{"formula": "α-Al2O3", "sg": "R-3c", "case": "Be on Al's site, charge +2, spin 3/2, about C3 symmetry, nucleus: Be with 3 O at 1.58 Å, part of the defect, 2.84 Å from the atom with the most spin", "xc": "r2SCAN on HSE06 geometries", "A_iso(⁹Be) [MHz]": 0.25, "axial hyperfine constant (A∥ − a_iso)/2 of the ⁹Be nucleus [MHz]": -0.15, "quadrupole interaction constant eQV_zz/h for ⁹Be [MHz]": 2.09, "∫(ρ↑ − ρ↓) dV over the atom's Voronoi cell [electrons]": -0.005}
{"formula": "wurtzite GaN", "case": "manganese–beryllium defect pair (Mn_Ga–Be_Ga), charge +1, spin 1, about Cs symmetry, nucleus: Be with 3 N at 1.73 Å, part of the defect, 3.43 Å from the atom with the most spin", "xc": "hybrid DFT (HSE06)", "A_iso(⁹Be) [MHz]": -0.26, "axial hyperfine constant (A∥ − a_iso)/2 of the ⁹Be nucleus [MHz]": -0.29, "quadrupole interaction constant eQV_zz/h for ⁹Be [MHz]": 1.85, "electric field gradient asymmetry parameter": 0.00, "∫(ρ↑ − ρ↓) dV over the atom's Voronoi cell [electrons]": 0.006, "p-projected spin magnetization within the atom's PAW sphere [electrons]": 0.002}